Simulation summary

* S4 Sc5 Se1 (space group #71): PET-OMAD-S (machine-learned potential) formation energy -2.0 eV/atom
* Br2 Cl1 Ti1 (space group #40): r2SCAN+rVV10 formation energy -1.8 eV/atom
* Ca2 Mn1 O3 (space group #71): r2SCAN (remark: doubtful: it includes the strain energy of another functional's geometry) formation energy -2.8 eV/atom
* As4 Ga6 N1 P1 (space group #6): LDA formation energy -0.3 eV/atom
* Ag2 S2 Zn1 (space group #14): vdW-DF formation energy -0.3 eV/atom
* CoAsS (cobalt arsenide sulfide) (space group #14): PBEsol formation energy -0.6 eV/atom
* SrPdAl (space group P-62m): r2SCAN formation energy -0.6 eV/atom
* Hf2ZrGeO8 (space group P-42m): LAK formation energy -3.4 eV/atom
* Ag4 Al5 Co1 (space group #123): MACE-MPA-0 (machine-learned potential) formation energy -0.1 eV/atom
* H2TeAsF5 (space group P21): mBEEF (remark: doubtful: it includes the strain energy of another functional's geometry) formation energy -1.5 eV/atom
* Cu1 Pt1 Sc1 Sn1 (space group #216): OFR2 (remark: doubtful: it includes the strain energy of another functional's geometry) formation energy -0.7 eV/atom
* C5H7I2N5 (space group Pnma): SevenNet-0+D3(BJ) (machine-learned potential) (remark: doubtful: it relaxed to a cell whose proportions differ from the given one's by over 8%) formation energy -0.2 eV/atom
* Al2 In2 S3 Se1 (space group #12), C2/m site ordering, fraction of unlike pairs = 40%: PBEsol formation energy -0.7 eV/atom
* CS2 (carbon bisulfide) (space group #62): SevenNet-0+D3(BJ) (machine-learned potential) (remark: doubtful: it relaxed to a cell whose proportions differ from the given one's by over 8%) formation energy 0.2 eV/atom
* Ca1 Se4 Sr1 (space group #74): r2SCAN (remark: doubtful: it includes the strain energy of another functional's geometry) formation energy -1.4 eV/atom
* AgHgInTe3 (space group Cc): PET-OMat-S (machine-learned potential) formation energy -0.2 eV/atom
* Hf1 O4 W1 (space group #129): r2SCAN formation energy -2.7 eV/atom
* Hg1 Pb3 S1 Se3 (space group #6): r2SCAN formation energy -0.4 eV/atom
* Al1 Cu2 Pd4 Y1 (space group #166): PBEsol formation energy -0.6 eV/atom
* ScNb3C2P2 (space group P3m1): RPA@r2SCAN formation energy -1.0 eV/atom
* Zr6Cr (space group R-3): GAM (remark: doubtful: it includes the strain energy of another functional's geometry) formation energy 0.2 eV/atom
* Ni1 Rh4 Si2 (space group #166): HSE06 formation energy -0.8 eV/atom
* TiPdPb (space group F-43m): MACE-MPA-0 (machine-learned potential) formation energy -0.3 eV/atom
* Hg2 Pb4 Se1 Te5 (space group #8): LAK (remark: doubtful: it includes the strain energy of another functional's geometry) formation energy -0.3 eV/atom